{"compound": "ferroelectric orthorhombic HfO2", "system": "Si_Hf–O_i center, charge +1, spin 1/2, about C1 symmetry, nucleus: Hf with 7 O at 2.02 to 2.26 Å, 3.11 Å from the atom with the most spin", "method": "PBEsol on HSE06 geometries", "remark": "the electron may be partly the host's own", "spin density integrated over the atom's Voronoi cell [electrons]": 0.010}
{"compound": "c-Si", "system": "Al_Si–Te_Si center, charge 0, spin 1/2, about C3v symmetry, nucleus: Si with 4 Si at 2.35 to 2.36 Å, 5.76 Å from the atom with the most spin, mean of 6 alike", "method": "r²SCAN on HSE06 geometries", "remark": "the cell is far too small for this state", "spin density integrated over the atom's Voronoi cell [electrons]": 0.007}
{"compound": "wurtzite GaN", "space_group": "P63mc", "system": "Fe on Ga's site next to interstitial N, charge +2, spin 2, about C1 symmetry, nucleus: Ga with 4 N at 1.94 to 1.97 Å, 3.26 Å from the atom with the most spin", "method": "r²SCAN on HSE06 geometries", "remark": "may be spin-contaminated", "spin density integrated over the atom's Voronoi cell [electrons]": 0.011}
{"compound": "3C-SiC", "system": "Fe_Si center, 3C polytype, charge +1, spin 1/2, about D2d symmetry, nucleus: Si with 4 C at 1.88 to 1.91 Å, 3.1 Å from the atom with the most spin, mean of 8 alike", "method": "r²SCAN on HSE06 geometries", "remark": "the ground state is unsure; may be spin-contaminated", "spin density integrated over the atom's Voronoi cell [electrons]": 0.002}
{"compound": "monoclinic ZrO2", "system": "Nb_Zr–H_i center, charge +1, spin 1/2, about C1 symmetry, nucleus: Zr with 7 O at 2.05 to 2.26 Å, 3.41 Å from the atom with the most spin", "method": "HSE06", "spin density integrated over the atom's Voronoi cell [electrons]": 0.007, "PAW-sphere s spin population of the atom [electrons]": 0.002, "N_d↑ − N_d↓ in the atom's PAW sphere [electrons]": 0.005}
{"compound": "ZrSiO4", "space_group": "I41/amd", "system": "Y on Zr's site next to interstitial H, charge -1, spin 1/2, about C1 symmetry, nucleus: Zr with 8 O at 2.16 to 2.35 Å and 1 H at 2.55 Å, with the most spin", "method": "DD-PBE0 on HSE06 geometries", "remark": "this charge is never the stable one", "spin density integrated over the atom's Voronoi cell [electrons]": 0.724}
{"compound": "diamond-cubic Ge", "space_group": "Fd-3m", "system": "Hg_Ge center, at the measured lattice, charge -1, spin 1/2, about Cs symmetry, nucleus: Ge with 4 Ge at 2.44 to 2.45 Å, 3.94 Å from the atom with the most spin", "method": "HSE06", "remark": "probably depends on the cell's size; sensitive to the k-mesh", "spin density integrated over the atom's Voronoi cell [electrons]": 0.025, "PAW-sphere s spin population of the atom [electrons]": 0.002, "integrated p spin density inside the atomic PAW sphere [electrons]": 0.014, "N_d↑ − N_d↓ in the atom's PAW sphere [electrons]": 0.001}
{"compound": "ordered Hf0.5Zr0.5O2", "space_group": "Pc", "system": "La_Hf–Ti_Hf center, polar orthorhombic phase, Hf and Zr in alternate (001) planes, charge 0, spin 1/2, about C1 symmetry, nucleus: La with 8 O at 2.21 to 3.00 Å, part of the defect, 4.7 Å from the atom with the most spin", "method": "DD-PBE0 on HSE06 geometries", "remark": "a lower, rearranged state exists", "spin density integrated over the atom's Voronoi cell [electrons]": 0.006}
{"compound": "HfSiO4", "space_group": "I41/amd", "system": "B_Si–F_O center, charge -1, spin 1/2, about Cs symmetry, nucleus: F with 2 Hf at 2.06 to 2.18 Å, part of the defect, 2.64 Å from the atom with the most spin", "method": "PBEsol on HSE06 geometries", "remark": "this charge is never the stable one", "spin density integrated over the atom's Voronoi cell [electrons]": 0.001}
{"compound": "alpha-Al2O3", "space_group": "R-3c", "system": "Ga_Al–Ga_Al center, charge +1, spin 1/2, about C1 symmetry, nucleus: Al with 6 O at 1.85 to 1.97 Å, 3.31 Å from the atom with the most spin", "method": "r²SCAN on HSE06 geometries", "spin density integrated over the atom's Voronoi cell [electrons]": -0.001}
{"compound": "zinc-blende GaP", "system": "Ga_P center, charge +1, spin 3/2, about Td symmetry, nucleus: P with 4 Ga at 2.36 Å, 6.68 Å from the atom with the most spin, mean of 12 alike", "method": "DD-PBE0 on HSE06 geometries", "remark": "the ground state is unsure", "spin density integrated over the atom's Voronoi cell [electrons]": 0.002}